DFT results

Sc5SiSe4, (100) surface slab, about 9 Å thick ({310} on the underlying cubic axes), with S for the outermost Se | SG4 | computed band gap: 0.00 eV